First-principles data

Within r2SCAN+rVV10, CrPS₄ [#12] is found to have a formation energy of -0.62 eV/atom.
Within r2SCAN+rVV10, Ra₂MgCl₆ [#14] is found to have a formation energy of -2.72 eV/atom.
ZnIrF₇ [#12] was studied in GGA-PBE, where its formation energy equals -1.73 eV/atom.
Within GGA-PBE, clinopyroxene CaCoSi₂O₆ is found to have a formation energy of -2.43 eV/atom.